First-principles data

Task: estimate the scalar-relativistic Hartree-Fock result for an isolated pair of neutral Be and Sb atoms (lowest electronic state found, relative to the separate atoms) (remark: not checked against measurements).
Answer: interaction energy (0.125 Å apart) 9324.5 eV, interaction energy (0.15 Å apart) 6809.1 eV, interaction energy (0.2 Å apart) 4039.5 eV, interaction energy (0.25 Å apart) 2559.8 eV, interaction energy (0.3 Å apart) 1690.5 eV and interaction energy (0.35 Å apart) 1164.6 eV

Task: estimate the ωB97M-V//ωB97X-D3(BJ) result for the CoF + Cl⁺ + 2e⁻ channel in the electron ionization of gas-phase CoFCl (remark: not checked against measurements; a ground state's spin is unsure; spin-contaminated).
Answer: thermochemical threshold energy at 0 K 17.24 eV